First-principles data

[RPBE//rev-vdW-DF2] atomic Al adsorbed on Al/Ni-terminated NiAl(110) precovered with 3.2 I per nm², surface cell area 0.94 nm² (remark: the same calculation in rev-vdW-DF2 missed its lab check on clean surfaces): formation energy referenced to solid Al = 0.32 eV, change in adsorption energy relative to the clean surface (positive = weaker binding) = -0.01 eV
[RPBE on r²SCAN+rVV10 geometries] isolated Ca atom on a suspended pristine 1T-PtSe2 monolayer (remark: not checked against measurements; may not be converged): through-sheet diffusion barrier from where the atom lands = 1.88 eV
[HSE06 on r²SCAN geometries] an extra Ru atom in hydrogenated amorphous silicon, with 10% H, charge -1, Fermi level at mid-gap, mean over cells' lowest sites (remark: not checked against measurements; a learned potential made the glass; an electronic state is unsure; the glass settled further in some cells): formation energy with μ_Ru set to the energy of an isolated Ru atom = -6.20 eV
[r²SCAN+rVV10] CF3COOH on an initially clean (110) surface of RuAl, molecular adsorption, coverage 1.00 nm⁻² (remark: this method missed its lab check): adsorption energy, negative when adsorption is favourable = -1.41 eV
[rev-vdW-DF2//r²SCAN+rVV10] amorphous Al2O3 with 7.2 OH per nm², reaction OH* + benzotriazole → C6H4N3* + H2O, 1.11 nm² cell (remark: r2SCAN+rVV10 missed its lab check on barriers; a higher saddle may lie on the way; includes a surface proton's move; one patch of a glass that a learned potential made; other bonds change too; the slab has a lower form): barrier height measured from the adsorbed state = 0.63 eV
[DFT-r2SCAN] amorphous InGaZnO4 (cooled at 270 K/ps), Ga atom (bonded to 4 O; 3.49 Å from the defect) at interstitial H (charge -1; as a hydroxyl; nearest metals Zn at 2.6 Å, In at 2.6 Å, In at 2.7 Å, Ga at 3.0 Å and In at 3.4 Å) (remark: such values missed their lab check; a learned potential made the glass; metals trap two of the electrons, and in HSE06 such forms are almost never as stable as charge +1): ⁷¹Ga QCC (C_Q) = 19.8 MHz, asymmetry parameter of the nuclear quadrupole interaction = 0.56
[r²SCAN+rVV10] bare Ru(0001), reaction [C2H3O2]* + MoCl5 → Cl* + [C2H3O2]MoCl4* at a full inhibitor layer of acetic acid (bound by AcOH → C2H3O2* + ½ H2; 7.6 per nm²), 1.57 nm² cell: interatomic distance between the reacting molybdenum and oxygen atoms at the transition state = 4.24 Å, interatomic distance between the reacting molybdenum and chlorine atoms at the transition state = 2.90 Å, interatomic distance between the reacting chlorine and ruthenium atoms at the transition state = 3.97 Å, interatomic distance between the reacting oxygen and ruthenium atoms at the transition state = 2.06 Å
[binary-encounter-Bethe (BEB) theory on Hartree-Fock orbitals with an ωB97M-V threshold] gaseous Fe(CO)3(SMe2), name: tricarbonyl(dimethyl sulfide)iron (remark: not checked against measurements; Hartree-Fock's electronic state may differ from DFT's; a ground state's spin is unsure): total ionization cross section at an incident electron energy of 50 eV = 16.8 Å², total ionization cross section at an incident electron energy of 70 eV = 18.6 Å², total ionization cross section at an incident electron energy of 100 eV = 18.9 Å², total ionization cross section at an incident electron energy of 200 eV = 16.1 Å², total ionization cross section at an incident electron energy of 500 eV = 10.0 Å², total ionization cross section at an incident electron energy of 1000 eV = 6.26 Å²
[r²SCAN-D4//ωB97X-D3(BJ)] Rh(SiH3)(CO)2⁺ + CO + 2e⁻ channel in electron ionization of gas-phase Rh(SiH3)(CO)3 (remark: not checked against measurements): 0 K thermochemical limit for the reaction = 9.57 eV
[DFT-r2SCAN] amorphous oxide of In and Zn in the atomic ratio 1:1, 11 O atoms (those within 4 Å of the defect) at an O vacancy holding one H (charge +1; as H on metal; the missing O was bonded to 4 In; nearest metals In at 2.1 Å, In at 2.2 Å, In at 2.2 Å, In at 2.4 Å and Zn at 3.5 Å) (remark: not checked against measurements; a learned potential made the glass; without the cell's charged background, about 0.2 eV higher per unit of positive charge): initial-state contribution to the mean oxygen 1s binding-energy shift from the same atoms in the absence of the defect = 0.11 eV
[RPBE//rev-vdW-DF2] H loss from adsorbed COH to give CO* and H* on β-Mo2N(001) with Mo/N termination: activation barrier relative to the adsorbed reactant = 0.93 eV
[B3LYP-D4/C-PCM] the first transition state in the aqueous cleavage of the Ga-N bond of [Ga(OH)3-NH2]⁻ (a cluster model of GaN in an alkali) by H3PO4, 3 further explicit waters, etchant at 1 mol/L, a path on which the metal first binds the new group; at this point: Ga-O forms: d(Ga–N) for the bond to the leaving group = 2.040 Å, imag. freq. (abs. value) = 77 cm⁻¹, interatomic distance r(Ga-O) for the developing bond = 2.680 Å, angle between the incoming and leaving groups at the reaction center = 170 degrees
[DFT-r2SCAN] baddeleyite-type hafnium dioxide, titanium replacing hafnium paired with nitrogen at an interstitial site, global-minimum configuration found for each charge state (remark: the supercell may bias an open shell's anisotropy; not checked against measurements): strain derivative of the defect formation energy, dE_f/dε, for biaxial tension in the (001) plane, q = +2, E_F at the VBM = -22 meV/%, linear coefficient of E_f(ε) for uniaxial stress in the [100] direction, ε > 0 in tension, charge state +2, ε_F at the VBM = 34 meV/%
[DFT-HSE06] Cl_O in amorphous In-Ga oxide (In:Ga = 3:1), replacing O that was bonded to In at 2.15, 2.16, 2.17 and 2.21 Å, Fermi energy at the conduction band edge, with respect to ½Cl2 and ½O2 (remark: a learned potential made the glass; not checked against measurements; one site in one model): energy of formation for charge state +1 = 2.59 eV
[DFT-r2SCAN] carborundum (space group P6_3mc, no. 186), interstitial Al at the Si core of the basal 90° Shockley partial, 4H polytype, Burgers vector 1/3⟨1-100⟩, line along ⟨11-20⟩, glide plane (0001), core structure: glide set, with the double-period reconstruction, one defect per 12.3 Å of line (remark: this method missed its lab check in Si): E_b to the dislocation (E_b > 0 attractive), E_F − E_VBM = 0.48 eV = 1.02 eV, E_b to the dislocation (E_b > 0 attractive), E_F − E_VBM = 2.4 eV = 4.14 eV
[DFT-r2SCAN] Hf0.5Zr0.5O2 in the monoclinic P21/c phase with cation-site fractions of 6.25% La and 3.12% Ge and a compensating O-site vacancy fraction of 1.56%, 0 GPa, Zr15Hf14La2GeO63 quasirandom supercell, single configuration (remark: not checked against measurements): minimum pseudocubic lattice parameter = 5.163 Å, pseudocubic lattice parameter b_pc, with a_pc ≤ b_pc ≤ c_pc = 5.204 Å, max(a_pc, b_pc, c_pc) = 5.355 Å
[LC-ωPBE] regular Si–O bond near the a-SiO2/a-InGaZnO4 interface (model 2), 2.1 Å into the amorphous SiO2 from interface 1, total charge 0, reaction: Si-O + a free H atom → Si• + H-O (remark: one path at one site in one model; an end point may not be fully relaxed; the path dips below its start; the path dips below its end; not checked against measurements): energy change of the reaction (products minus reactants) = 0.42 eV
[RPBE] Ir self-diffusion along the coherent interface of Ir(111) with Ru(0001), matched at 1:1 surface cells, rotated by 0°, Ru strained by 0.5% and 0.5% (remark: the same calculation in r2SCAN missed its lab check; an idealized interface; metastable, as the host can rebuild around the defect): minimum activation energy over directions, referenced to bulk diffusion = -0.05 eV
[DFT-PBEsol] wurtzite Al0.67Sc0.33N alloyed with Y at 8.33% of the cation sites, (0001) growth plane, -3% biaxial strain, disorder represented by a single quasi-random Al28Sc16Y4N48 supercell (remark: the same calculation in r2SCAN+rVV10 missed its lab check): high-frequency dielectric constant perpendicular to the c axis = 5.69, ion-clamped dielectric constant parallel to c = 5.85
[B3LYP-D4/C-PCM] fourth transition state in the aqueous cleavage of the Si-Ge bond of SiH3-GeH3 (a cluster model of SiGe) by F⁻, 3 further explicit waters, etchant at 1 mol/L, associative path; at this point: H transfer: d(Si–Ge) for the bond to the leaving group = 4.258 Å, imag. freq. (abs. value) = 1265 cm⁻¹
[r²SCAN + a Boltzmann size-effect model] Ni2CaGe2 (space group I4/mmm, no. 139), single-crystalline, specularity parameter p = 0, average over crystal orientations (remark: not checked against measurements; its bulk resistivity comes from a calculation that missed its lab check): ρ(295 K) of a square wire, w = h = 5 nm = 38.1 micro-ohm cm, ρ(295 K) of a square wire, w = h = 10 nm = 28.0 micro-ohm cm, ρ(295 K) of a square wire, w = h = 20 nm = 23.0 micro-ohm cm, ρ(295 K) of a square wire, w = h = 50 nm = 20.1 micro-ohm cm
[r²SCAN+rVV10] short-circuited Pt(111)/wurtzite Al0.86Sc0.14N(0001)/Pt(111) capacitor, 8 cation planes thick, ordered alloy with zigzag chains of the rarer cation, fcc Pt strained to fit the film, abrupt single-domain model, at the interface that the polarization points away from (remark: not checked against measurements): d_int (last cation plane of the film to first plane of the electrode) = 2.60 Å, buckling of the interfacial electrode plane = 0.44 Å, areal Bader charge density of the nearer half of the electrode = 0.97 e/nm², ⟨q_Bader⟩ of the film's outermost N atoms = -1.89 e, maximum height of the film's N atoms above its outermost cation plane = 0.53 Å
[rev-vdW-DF2] the reaction CH3C(O)CHC(O)CH2O* → CH3C(O)CHC(CH2)O* + O* on Cu(111) (remark: not checked against measurements): reaction energy at infinite separation of the adsorbed species = 0.10 eV
[scalar-relativistic r²SCAN] pair of neutral Hf and Os atoms in vacuum, state: lowest found, ratio: interaction energy / unscreened nuclear repulsion energy (remark: not checked against measurements): φ(r = 1 Å) = 0.00334
[ωB97M-V/SMD//B3LYP-D4 with no outer waters] aqueous-phase [Sn(OH)2(H2O)4]2+, octahedral, spin multiplicity 1: highest occupied molecular orbital (HOMO) energy = -11.912 eV, energy of the lowest unoccupied molecular orbital (which may be diffuse) = -0.281 eV, implicit-solvent free energy of solvation = -985.7 kJ/mol, μ about the COM = 7.34 D
[PBEsol ΔSCF on HSE06 geometries] SiO2/Si(001) (model 3), O atom (bonded to 2 Si at 1.61 to 1.62 Å with an angle of 139°; 3.8 Å from the defect's centre; 3.0 Å into the amorphous SiO2 from the interface) at a Si dangling bond (backed by three Si, a centre of the Pb family) with added Cl (charge 0; 0.2 Å into the Si from the interface) in a stack (remark: atoms' shifts narrowly missed their lab check; one small model of the interface): ΔBE (O 1s, same atom, with defect minus without) = -0.11 eV, contribution of initial-state effects to the oxygen 1s XPS shift compared with the same atom without the defect = -0.06 eV, O 1s ΔBE, final-state part (with defect minus without, same atom) = -0.05 eV
[r²SCAN ΔSCF on r²SCAN+rVV10 geometries] amorphous SiO2 with 4.1 OH per nm², N atom (in C3H9HfNO; bonded to 2 C and Hf) of the adsorbed product of the step (O)2Hf(NEtMe)2* + H2O → (O)2Hf(NEtMe)(OH)* + HNEtMe (earlier: Hf(NEtMe)4 binds at O-H and loses NEtMe as HNEtMe, then the grafted group loses NEtMe as HNEtMe to another O-H), coverage 0.69 per nm² (remark: its lab check passed, but had no case like this; one small patch, and a learned potential made the glass; the surface is metastable, as it has a lower form; the product may have lower forms): N 1s binding energy (referenced to the vacuum level of the adsorbate-free surface, calibrated to one measured line) = 403.38 eV
[DFT-r2SCAN] gallium(III) arsenide (space group F-43m, no. 216), ordered alloy with Sb on 1 of 4 As sites, neutral Ga4As3Sb supercell, space group P-43m, (111)[11-2] shear, all other stress components relaxed: relative change in shear-plane spacing at 1.4% shear strain = 0.0 %, relative change in shear-plane spacing at 3.5% shear strain = 0.0 %, relative change in shear-plane spacing at 7% shear strain = 0.0 %, relative change in shear-plane spacing at 10.5% shear strain = 0.1 %, relative change in shear-plane spacing at 14% shear strain = 0.2 %, relative change in shear-plane spacing at 17.5% shear strain = 0.2 %
[r²SCAN+rVV10] arsenic(III) selenide (space group C2/m, no. 12), nitrogen at an interstitial site (remark: a lower state may be missing; the spin is unsure; this charge state isn't settled): N site-projected magnetic moment inside the PAW augmentation sphere, defect charge 0 = 0.04 μ_B
[r²SCAN on r²SCAN+rVV10 geometries] a-SiBCN (8 at.% H, Si28B24N54C8H10 supercell), one Ne atom, at the bottleneck window of one cell, a ring made up of 8 Si, 3 B and 11 N, centered 1.97 Å from the nearest atom of the guest-free glass, shortest contact r(Ne···H) = 2.06 Å (remark: not checked against measurements; the glass is a bond-switching model): permeation barrier (highest point on the lowest-barrier path through the glass, relative to the free gas) = 0.48 eV, diffusion activation energy E_D (maximum along the most favourable pathway through the glass, measured from the most stable site) = 0.55 eV
[DFT-PBEsol] (010) 180° DW in polar Pca21-phase Hf0.75Zr0.25O2, with the tetragonal pattern reversed and the polar layers in register, which is locally Pbca, cations ordered with one Zr in each 12-atom cell (remark: not checked against measurements): σ_DW = -27.6 mJ/m², barrier per unit wall area for the whole wall to advance one step, oxygen through the cation plane = 232.1 mJ/m², change in polarisation across the wall, with O crossing the cation plane = 134.7 μC/cm2
[r²SCAN+rVV10//rev-vdW-DF2] reaction Ta(Cp)* → Ta(cyclo[CCHCHCHCH])* + H* on N-terminated ε-TaN(10-11) (remark: the same calculation in rev-vdW-DF2 missed its lab check): activation barrier relative to the adsorbed reactant = 0.66 eV